We ran r²SCAN on cubic Ir in Fm3̄m, #225 ((111) biaxial tension, equal in-plane strains, zero out-of-plane normal stress) (remark: past the first instability in r2SCAN) and found that its distance between the Ir-Ir neighbours that the load stretches most (at 8% biaxial strain) is 2.935 Å, its distance between the Ir-Ir neighbours that the load stretches most (at 10% biaxial strain) is 2.990 Å, its distance between the Ir-Ir neighbours that the load stretches most (at 12% biaxial strain) is 3.044 Å, its distance between the Ir-Ir neighbours that the load stretches most (at 13% biaxial strain) is 3.072 Å, its distance between the Ir-Ir neighbours that the load stretches most (at 14% biaxial strain) is 3.098 Å and its distance between the Ir-Ir neighbours that the load stretches most (at 16% biaxial strain) is 3.153 Å.